Compound  Symmetry  Method  Reflectance (450 nm) [%]  Reflectance (550 nm) [%]  Reflectance (633 nm) [%]  Reflectance (650 nm) [%]
CuIr3  C2/m  r2SCAN  71  73  76  77